1. SiO2(101) (α-cristobalite) with a surface Cl density of 4.9 nm⁻², recoil ejection of Si from the surface, Si atom 3.37 Å below the topmost atom, with 4 Si-O bonds to the surface, recoil along the outward surface normal, 1.63 nm² cell, 0 K: r²SCAN molecular dynamics (remark: not checked against measurements; it probably has to squeeze past another atom; from the kinematics of one elastic head-on hit from behind, so not a sputtering threshold) minimum He projectile energy E_min for the threshold recoil 62.2 eV, minimum Ne projectile energy E_min for the threshold recoil 27.9 eV, minimum Ar projectile energy E_min for the threshold recoil 28.0 eV, minimum Kr projectile energy E_min for the threshold recoil 36.1 eV, minimum Xe projectile energy E_min for the threshold recoil 46.8 eV, electron beam energy at the knock-on threshold 274 keV